Crystal & System & Method & Remark & Free-surface segregation energy, ΔE$_{seg}$^FS, relative to substitutional solute in bulk Ir, for the lowest-energy site on either fracture surface (negative = segregation favored) [eV] \\
\hline
F solute at the Σ9(221)[1-10] STGB in fcc Ir & 0.89 nm² per solute atom & r2SCAN & not checked against measurements & -4.90 \\